DFT results

Q: What does GFN1-xTB (tight binding) give for PbSiGe6C2 in Imm2 (1/1 superlattice) (remark: doubtful: it relaxed to a cell whose proportions differ from the given one's by over 8%)?
A: The DOS near E_F (about ±0.4 eV) is 0.280 states/eV per atom.

Task: estimate the r2SCAN result for Ti4Mn3Rh in P4/mmm.
Answer: DOS near E_F (about ±0.4 eV) 0.858 states/eV per atom